DFT results

Calculations on Ru$_2$Co$_2$CuAl$_5$ (space group P4/mmm) with DFT-PBEsol yield a softest optical mode frequency at q = 0 (negative if unstable) of 86.84 1/cm.